DFT results

An ordered monolayer of the sulfonic acid C4H10O3S (R-SO3H → RSO3* + ½ H2, R = butyl) on clean Cu(111) (3.64 molecules per nm², 1 per cell) was studied in r2SCAN+rVV10 on rev-vdW-DF2 geometries (remark: this kind of calculation missed its lab check; such changes were mostly too negative), where its work function difference (coated minus uncoated) equals -0.03 eV. Mo_Ru at the (111) intrinsic stacking fault in Ru (Fm3̄m) was studied in r2SCAN (VASP) (remark: this method missed its lab check), where its change in fault energy per 1% of sites, estimated for a dilute random solid solution equals -4.7 mJ/m².